Simulation summary

Crystal & Case & Method & Bader charge of C (ground state) [e] & Bader charge of C (with the core hole, counting its charge) [e] & Adsorbate's gain of Bader electrons with the core hole (which overstates the charge transfer) & Range of the initial-state C 1s shifts over the like atoms (highest less lowest) [eV] \\
\hline
adsorbate-free Rh (111) facet & C atom (bonded to 3 H and Si; one of 3 alike) of intact adsorbed SiMe3(OMe), surface coverage 1.01 nm⁻² & r2SCAN on r2SCAN+rVV10 geometries & -0.78 & -1.45 & 0.34 & 0.16 \\